DFT results

WC predicts that orthorhombic Cd₂Zn₂Se₂STe [Pmm2] (remark: doubtful: it includes the strain energy of another functional's geometry) has a ΔE_mix vs. Pmm2 Cd₄Se₂STe and Pmm2 Zn₄Se₂STe of 13.27 meV per atom.
PBEsol+D3(BJ) gives Zn3CdSe2STe [Pmm2] (remark: doubtful: it includes the strain energy of another functional's geometry) a ΔE_mix vs. Pmm2 Cd₄Se₂STe and Pmm2 Zn₄Se₂STe of 0.030 meV per atom.